BaCaCo2Si2 (P4mm) | r2SCAN | E_form -0.45 eV/atom